First-principles data

Crystal	System	Theory	Remark	Result
reaction Ni(EtCp)2* → Ni(EtCp)* + (EtCp)* on Ni/Si-terminated NiSi(111) precovered with 3.9 I per nm²	A = 1.54 nm²	rev-vdW-DF2	the barrier may be too high, as the path starts above the reactants' lowest state	Ni-C distance in the transition state (breaking bond) 2.91 Å; magnitude of the transition state's imaginary frequency (rigid slab) 56 cm-1; net Bader charge on the adsorbate in the transition state -1.46 e; zero-point correction to the forward barrier -0.06 eV
reaction Ni(tmeda)(C2H4)Cl* → Ni(tmeda)Cl* + C2H4* on Al-terminated Ni2Al3(10-11)	tmeda: tetramethylethylenediamine	rev-vdW-DF2	the saddle has no imaginary mode on a rigid slab	Ni-C distance in the transition state (breaking bond) 2.64 Å; net Bader charge on the adsorbate in the transition state -3.16 e; zero-point correction to the forward barrier -0.01 eV
reaction NiCp(NO)* → Ni(NO)* + (Cp)* on Si-terminated NiSi2(111) precovered with 5.2 I per nm²	A = 1.15 nm²	rev-vdW-DF2	-	Ni-C distance in the transition state (breaking bond) 2.92 Å; magnitude of the transition state's imaginary frequency (rigid slab) 96 cm-1; net Bader charge on the adsorbate in the transition state -1.10 e; zero-point correction to the forward barrier -0.02 eV
the reaction Ni(CH2CHCH2)(Cp)* → Ni(Cp)* + CH2CHCH2* on Ni-terminated δ-Ni2Si(100) (axes b < a < c) precovered with 4.8 I per nm²	1.05 nm² cell	rev-vdW-DF2	a lower path may have been missed; DFT didn't follow the whole path	Ni-C distance in the transition state (breaking bond) 2.50 Å; magnitude of the transition state's imaginary frequency (rigid slab) 31 cm-1; net Bader charge on the adsorbate in the transition state -0.23 e; zero-point correction to the forward barrier -0.06 eV